{"formula": "RbAgF2", "sg": "R-3m", "case": "(10-10) surface, 11.8 Å film", "xc": "PBEsol", "mean distance to the nearest neighbour [Å]": 2.189, "distance between the film's outermost nuclei [Å]": 10.29, "shortest distance between two atoms [Å]": 1.968}